Simulation summary

At the vdW-DF-C09 level, InFeIr₂ in Fm3̄m, No. 225 shows a density of states within about 0.4 eV of the Fermi level of 0.995 states/eV per atom, a spin polarisation near the Fermi level of -69.40 % and a largest spin moment on one atom of 3.208 μB.